Calculations on Ag$_{2}$KSb (Fm$\bar{3}$m) with r²SCAN (remark: without LO-TO splitting) yield a highest optical phonon frequency at Γ of 175 cm-1.